CdHgZn2Te4 (space group R3m), +0.75% biaxial strain in the (0001) plane by DFT (PBEsol) (remark: doubtful: the gap is so narrow that the bands may be inverted) → hole mass (harmonic mean over directions) 0.066 m_e
SnSb2O6 (space group R3), uniaxial [11-20] strain of +0.5% by PBE+D3(BJ) (remark: doubtful) → hole mass (harmonic mean over directions) 2.423 m_e
sodium hexafluorobismuthate (space group Fm-3m) by DFT-LDA (remark: doubtful) → hole mass (harmonic mean over directions) 4.071 m_e
tellurium(II) chloride (space group P42/mnm) by rev-vdW-DF2 → hole mass (harmonic mean over directions) 1.251 m_e
AlGa2N3 (space group Immm), under uniaxial strain of +1% in the [001] direction, other dimensions fixed by DFT (PBEsol) → hole mass (harmonic mean over directions) 0.592 m_e, energy relative to the unstrained cell 1.186 meV/atom, uniaxial stress, positive in tension 4.988 GPa
zinc metasilicate (space group C2/m) by DFT-LDA (remark: doubtful) → hole mass (harmonic mean over directions) 1.868 m_e
TiHfPb2O6 (space group Pmm2), ε_biax = +1.6% in the (001) plane by DFT (PBE) (remark: doubtful) → hole mass (harmonic mean over directions) 0.584 m_e
manganese(II) metasilicate (space group R-3) by r2SCAN meta-GGA (remark: doubtful) → hole mass (harmonic mean over directions) 4.460 m_e